amorphous InGaZnO₄ generated with a cooling rate of 270 K/ps, 13 O atoms (those within 4 Å of the defect) at an O vacancy (charge +2; the missing O was bonded to 2 In and 1 Ga; nearest metals In at 2.6 Å, In at 2.6 Å, Zn at 2.8 Å, In at 2.9 Å and Ga at 3.1 Å)
functional: r2SCAN
remark: not checked against measurements; a learned potential made the glass; without the cell's charged background, about 0.2 eV higher per unit of positive charge
mean initial-state O 1s binding-energy shift (relative to the same atoms without the defect): 0.30 eV

CF₃ on the (111) surface of rhodium precovered with 6.0 oxygen atoms per nm², 1.01 nm² cell
functional: rev-vdW-DF2
shortest bond from adsorbate C to surface Rh: 2.05 Å
F-C bond length within the adsorbate: 1.36 Å

adatom of Mo on free-standing monolayer MoS2 (2H) under 2% biaxial compression
functional: r²SCAN+rVV10
remark: the same atoms are lower as another defect; not checked against measurements
binding energy of the free neutral atom to the sheet (positive if bound): 1.08 eV

gas-phase dissociation HfMe2⁻ → HfMe⁻ + CH3
functional: ωB97M-V//ωB97X-D3(BJ)
remark: not checked against measurements
dissociation energy at 0 K: 3.37 eV

a free-standing (101) film of 8 cation layers cut from tetragonal (P42/nmc) HfO2, indexed on a 3.6 × 3.6 × 5.2 Å cell, with 4 × (O replaced by 2 F) on each face per 45 Å² cell
functional: r²SCAN+rVV10
remark: not checked against measurements; it may have no barrier to the lower form; only metastable
mean bond length of F bound to 1 cation (at the face with the lower vacuum level): 1.87 Å
mean Bader charge of F bound to 1 cation (at the face with the lower vacuum level): -0.64 e
mean bond length of F bound to 2 cations (at the face with the lower vacuum level): 2.14 Å
mean Bader charge of F bound to 2 cations (at the face with the lower vacuum level): -0.75 e
mean bond length of F bound to 3 cations (at the face with the lower vacuum level): 2.25 Å
mean Bader charge of F bound to 3 cations (at the face with the lower vacuum level): -0.77 e

a Si dangling bond (backed by three C) near the interface of SiO2 on 4H-SiC(11-20), 0.8 Å into the 4H-SiC from interface 2, total charge 0, reaction: Si-H → bare Si + H in a nearby bond
functional: RPBE
remark: one path at one site in one model; the bonds that change differ from those named; an end point may not be fully relaxed; the path dips below its end; the same calculation in HSE06 missed its lab check
reaction energy (final less initial state): 2.65 eV

cyclo[C(CH(CH3)2)CH2CH2CH(CH3)CH2CH2] adsorbed on Ru(10-15)
functional: RPBE//rev-vdW-DF2
remark: the same calculation in rev-vdW-DF2 missed its lab check
formation energy (against CH4(g) and H2(g)): 9.21 eV

amorphous In-Ga-Zn-O (In:Ga:Zn = 1:1:4), O atom (bonded to 1 In, 1 Ga and 1 Zn; 3.50 Å from the defect) at an O vacancy (charge 0; the missing O was bonded to 4 Zn; nearest metals Zn at 1.5 Å, Zn at 1.8 Å, Zn at 1.9 Å, Zn at 2.8 Å and Zn at 3.3 Å)
functional: HSE06 on r²SCAN geometries
remark: such values missed their lab check; a learned potential made the glass; the sign means little, as η is near 1
quadrupole coupling C_Q of ¹⁷O: -4.41 MHz

hexagonal GaN, gallium monovacancy, charge -1, spin 1, about Cs symmetry, nucleus: N with 3 Ga at 1.86 to 1.87 Å, 3.48 Å from the atom with the most spin, mean of 2 alike
functional: r²SCAN on HSE06 geometries
remark: in a test radical the isotropic part was over 25% off the all-electron value
isotropic ¹⁴N hyperfine coupling a: 5.74 MHz
axial ¹⁴N hyperfine coupling b (A∥ = a + 2b): 2.50 MHz

gas-phase dissociative electron attachment e⁻ + In(SiMe3)Cl2 → In(SiMe3)Cl + Cl⁻
functional: PBE0-D3(BJ)//ωB97X-D3(BJ)
remark: not checked against measurements
thermochemical threshold energy at 0 K: 0.38 eV

gaseous Mo(EtCp)H2, name: (ethylcyclopentadienyl)dihydridomolybdenum
functional: PBE0-D3(BJ)//ωB97X-D3(BJ)
remark: not checked against measurements; a ground state's spin is unsure
adiabatic electron affinity: 1.01 eV
anion vertical detachment energy: 1.20 eV

bare, unpassivated (100) TiN, surface N atom (bonded to 5 Ti, and to Hf of the adsorbate; 0.3 Å above the adsorbate-free surface's top heavy atom) beside intact adsorbed HfCp(NMe2)3, coverage 0.86 per nm²
functional: r²SCAN+rVV10
shortest bond length N-Ti: 2.16 Å
longest bond length N-Ti: 2.30 Å
bond length N-Hf (to the adsorbate): 2.31 Å

Ga/Nb co-substituted Pca2₁ ZrO₂ (Ga on 6.25% of cation sites, Nb on 6.25% of cation sites), stress-free, one quasi-random Zr28Ga2Nb2O64 cell, uniform polarization reversal through the tetragonal structure
functional: PBEsol
remark: the same calculation in r2SCAN+rVV10 missed its lab check; real films switch at far lower fields
intrinsic coercive field from the path's steepest slope (forward): 5.3 MV/cm
intrinsic coercive field from the path's steepest slope (backward): 6.2 MV/cm

hydroxylated m-ZrO₂(1̄11) surface (4.5 bridging OH/nm²), reaction [C6H6N]* + Ru(tmm)(CO)3 → [C6H6N]Ru(tmm)(CO)2* + CO (Ru(tmm)(CO)3 = tricarbonyl(trimethylenemethane)ruthenium) at a full inhibitor layer of aniline (bound by aniline + OH* → C6H6N* + H2O; 2.3 per nm²), 1.33 nm² cell
functional: ωB97M-V//r²SCAN+rVV10
remark: not checked against measurements
reaction energy (from the separated reactants to the adsorbed products): 0.34 eV

Mo(110), with half a layer of O in threefold hollows (2×1), reaction Si2Cl6 → SiCl3* + SiCl3* (dissociative adsorption; SiCl3 = trichlorosilyl), 1.12 nm² cell
functional: r²SCAN+rVV10
remark: not checked against measurements
reaction energy (from the separated reactants to the product): -1.78 eV

gas-phase dissociative ionization e⁻ + GaMeI2 → GaI2 + CH3⁺ + 2 e⁻
functional: CCSD(T)//ωB97X-D3(BJ)
remark: not checked against measurements
thermochemical threshold energy at 0 K: 12.82 eV

ligand redistribution WCl₅(g) + SiH(CH₃)₃(g) → WHCl₄(g) + SiCl(CH₃)₃(g)
functional: ωB97X-D3(BJ)
W-H distance (new bond in the first product): 1.68 Å
W-H Mayer bond order (new bond in the first product): 0.93
Hirshfeld charge on the W in the first product: 0.49 e
Si-Cl distance (new bond in the second product): 2.08 Å
Si-Cl Mayer bond order (new bond in the second product): 1.09
Hirshfeld charge on the Si in the second product: 0.39 e

Fe single atom on pristine 1H-phase MoSe₂ monolayer, free-standing
functional: RPBE on r²SCAN+rVV10 geometries
remark: not checked against measurements
barrier to pass through the sheet from where it lands: 0.81 eV

polar orthorhombic (Pca21) Hf0.5Zr0.5O2 with Gd on 6.25% of the cation sites, Ce on 3.12% of the cation sites and compensating vacancies on 1.56% of the O sites, stress-free, one quasi-random Zr15Hf14Gd2CeO63 cell
functional: r2SCAN
remark: not checked against measurements
lattice constant a: 5.289 Å
lattice constant b: 5.086 Å
lattice constant c: 5.123 Å

a single Ag adatom at a close-packed step of W(110)
functional: transition-state theory on RPBE with r²SCAN+rVV10's prefactor
remark: the same calculation in r2SCAN+rVV10 missed its lab check on barriers
rate per path of hopping on the terrace (25 °C): 2.9e+09 s⁻¹
rate per path of hopping on the terrace (100 °C): 9.3e+09 s⁻¹
rate per path of hopping on the terrace (250 °C): 3.5e+10 s⁻¹

reaction of HF₂⁻ with the SiGe oxide model cluster Ge(OH)₃-OSiH₃ in water that breaks the Ge–O bond, 3 further explicit waters, etchant at 1 mol/L, associative path
functional: DLPNO-CCSD(T)/CBS//B3LYP-D4 plus ωB97M-V/SMD solvation
remark: this method missed its lab check
Gibbs energy of the reactant complex relative to the separated reactants (25 °C): 13.4 kJ/mol
Gibbs energy of the first transition state relative to the separated reactants (Ge-F forms, 25 °C): 32.7 kJ/mol
Gibbs energy of the intermediate relative to the separated reactants (adduct, 25 °C): 17.3 kJ/mol
Gibbs energy of the second transition state relative to the separated reactants (Ge-O breaks and H transfer, 25 °C): 41.8 kJ/mol
Gibbs energy of the product complex relative to the separated reactants (25 °C): 3.9 kJ/mol

isolated neutral P–Sr atom pair, lowest electronic state found, head-on collision, by centre-of-mass energy
functional: scalar-relativistic MP2
remark: not checked against measurements
distance of closest approach (at 1 eV): 2.083 Å
distance of closest approach (at 3 eV): 1.905 Å
distance of closest approach (at 10 eV): 1.627 Å
distance of closest approach (at 30 eV): 1.342 Å
distance of closest approach (at 100 eV): 1.048 Å
distance of closest approach (at 300 eV): 0.768 Å

reaction CH3C(CH2)CH2* → tmm* + H* on Mo/N-terminated β-Mo2N(001), tmm: trimethylenemethane
functional: RPBE//rev-vdW-DF2
activation barrier from the adsorbed reactant: 0.57 eV

Cu substituting for Al at the Σ5 (210)[001] symmetric tilt grain boundary in L12 Al3Sc, one solute atom per 1.12 nm²
functional: PBEsol
remark: not checked against measurements
Rice-Wang change in the work of separation per solute atom (negative if embrittling) (solute left where the cleavage finds it): 0.83 eV

TiO₂ (rutile), stress-free, space group P42/mnm, the ideal rutile cell's axes a ≤ b, single domain at 0 K and fixed strain
functional: LDA
remark: the same calculation in r2SCAN+rVV10 missed its lab check; functionals disagree over twofold along one direction; undoped rutile TiO2 comes out much too soft
static permittivity along a: 197
static permittivity along b: 197
static permittivity along c: 334

the gas-phase dissociative electron attachment e⁻ + Pd(allyl)H → PdH + allyl⁻
functional: CCSD(T)//ωB97X-D3(BJ)
remark: not checked against measurements
thermochemical threshold energy at 0 K: 1.84 eV

single aluminum adatom on the clean (100) surface of silicon with a p(2×2) buckled-dimer reconstruction
functional: transition-state theory on HSE06//r²SCAN+rVV10 with r²SCAN+rVV10's prefactor
remark: the same calculation in r2SCAN+rVV10 missed its lab check on barriers; may depend on the cell and k-mesh
rate per path of hopping in the second easiest direction (25 °C): 140 s⁻¹
rate per path of hopping in the second easiest direction (100 °C): 21000 s⁻¹
rate per path of hopping in the second easiest direction (250 °C): 6.7e+06 s⁻¹
rate per path of hopping in the second easiest direction (400 °C): 1.6e+08 s⁻¹

wurtzite AlN with Zn on 8.33% of the cation sites and Zr on 8.33% of the cation sites, (0001) film at 0% biaxial strain, one quasi-random Al40Zn4Zr4N48 cell
functional: PBEsol
remark: the same calculation in r2SCAN+rVV10 missed its lab check
optical permittivity perpendicular to c: 5.12
optical permittivity along c: 5.46

organosilicate glass (SiCOH) with CH2 as a quarter of its bridges (modelled as Si32C16O48H32), one H2 molecule, at one cell's lowest site, centred 2.91 Å from the nearest atom of the undisturbed glass, closest contact H to H 2.79 Å
functional: r²SCAN on r²SCAN+rVV10 geometries
remark: not checked against measurements; the glass is a bond-switching model
solution energy (from the free gas, negative if bound): -0.06 eV

reaction ScI3* + H* → ScI2* + HI* on Sc/Si-terminated ScSi(010) (axes c < a < b)
functional: harmonic transition-state theory on rev-vdW-DF2
remark: this method missed its lab check on barriers; close to its periodic image, so may depend on the cell's size; no saddle, and the path may rise further
log10 of the forward rate constant in s⁻¹ (200 °C, per site at unit coverages): -16.6
log10 of the forward rate constant in s⁻¹ (300 °C, per site at unit coverages): -11.2
log10 of the forward rate constant in s⁻¹ (400 °C, per site at unit coverages): -7.3
log10 of the backward rate constant in s⁻¹ (300 °C, per site at unit coverages): 13.1

CuAl₂ in #140, interstitial sulfur, most stable site, S next to 4 Al, S taken from H2S with release of H2
functional: RPBE on rescaled r²SCAN geometries
remark: not checked against measurements
solution energy (without zero-point energy): 0.72 eV
solution energy (with zero-point energy from r2SCAN): 0.65 eV

amorphous In-Ga-Zn-O (In:Ga:Zn = 2:3:1), O atom (bonded to 3 Ga at 1.84 to 1.89 Å), defect-free, quenched sample 1
functional: HSE06 on r²SCAN geometries
remark: such values missed their lab check; a learned potential made the glass
quadrupole coupling C_Q of ¹⁷O: 5.64 MHz